{"formula": "tetragonal Fe4Ir2GaSn", "sg": "P-4m2", "xc": "PET-OMat-S (machine-learned potential)", "formation energy [eV per atom]": -0.09}
{"formula": "monoclinic Ti4Ru3Cu", "sg": "C2/m", "xc": "r²SCAN", "formation energy [eV per atom]": -0.63}
{"formula": "tetragonal SmAg2Ge2", "sg": "I4/mmm", "xc": "r²SCAN", "formation energy [eV per atom]": -0.43}
{"formula": "monoclinic ordered Ba0.25Sr0.25Ca0.5ZnGe", "sg": "C2/m", "xc": "SCAN", "remark": "doubtful: it includes the strain energy of another functional's geometry", "formation energy [eV per atom]": -0.58}
{"formula": "rhombohedral HoTlSe2", "sg": "R-3m", "xc": "r²SCAN", "formation energy [eV per atom]": -1.66}
{"formula": "cubic ordered Ge0.5Si0.5O2", "sg": "F-43m", "xc": "RPA@r2SCAN", "formation energy [eV per atom]": -2.35}
{"formula": "Hf4NbN4", "sg": "I4/m", "xc": "PET-MAD-S 1.6 (machine-learned potential)", "formation energy [eV per atom]": -1.68}
{"formula": "trigonal NbTi2O6", "sg": "P-31m", "xc": "TPSS", "remark": "doubtful: it includes the strain energy of another functional's geometry", "formation energy [eV per atom]": -2.79}
{"formula": "NbW3C4", "sg": "Fmm2", "xc": "r2SCAN+rVV10", "remark": "doubtful: it includes the strain energy of another functional's geometry", "formation energy [eV per atom]": -0.24}
{"formula": "tetragonal Sc5GaN6", "sg": "P4/mmm", "xc": "WC", "remark": "doubtful: it includes the strain energy of another functional's geometry", "formation energy [eV per atom]": -1.76}
{"formula": "monoclinic RbAg2AuS2", "sg": "C2/c", "xc": "HSE06", "formation energy [eV per atom]": -0.52}
{"formula": "rhombohedral KInSe2", "sg": "R-3m", "xc": "SevenNet-l3i5 (machine-learned potential)", "formation energy [eV per atom]": -0.87}